Calculated properties

With r²SCAN, we obtain for monoclinic Ag<sub>2</sub>CdSiSeS<sub>3</sub> in Cm a distance to the next valence band of 0.45 eV.
Calculations on rhombohedral LiErSeS in R3m with r²SCAN yield a distance to the next valence band of 0.00 eV.
With r²SCAN, we obtain for orthorhombic MgZn<sub>2</sub>S<sub>3</sub> in Cmc2<sub>1</sub> a distance to the next valence band of 0.00 eV.
Calculations on trigonal GeAtBr in P3m1 with r2SCAN+rVV10 yield a distance to the next valence band of 0.46 eV.
With r²SCAN, we obtain for Ba2Zn3F10 in C2/m a distance to the next valence band of 0.00 eV.
Calculations on orthorhombic Ga<sub>2</sub>SnGeS<sub>6</sub> in Fdd2 with r2SCAN+rVV10 yield a distance to the next valence band of 0.00 eV.
Calculations on orthorhombic TaI<sub>2</sub>Cl<sub>2</sub> in Immm with r2SCAN+rVV10 yield a distance to the next valence band of 0.56 eV.
Calculations on triclinic Er<sub>7</sub>C<sub>2</sub>NI<sub>12</sub> in P-1 with r2SCAN+rVV10 yield a distance to the next valence band of 0.00 eV.
Calculations on monoclinic C<sub>2</sub>H<sub>4</sub>F<sub>2</sub>O<sub>6</sub>Pb<sub>2</sub>S<sub>2</sub> in C2/c with r2SCAN+rVV10 yield a distance to the next valence band of 0.03 eV.
With r²SCAN, we obtain for BaZnOSe in P63mc a distance to the next valence band of 0.00 eV.
With r²SCAN, we obtain for monoclinic ScGaAl<sub>2</sub>O<sub>6</sub> in C2/c a distance to the next valence band of 0.27 eV.
Calculations on CsLiBeH4 in P21/m with r²SCAN yield a distance to the next valence band of 0.30 eV.